Simulation summary

PET-MAD-S 1.6+D3(BJ) (machine-learned potential) gives Sn₄S₇Se (P3m1) a volume of 23.3 Å³/atom.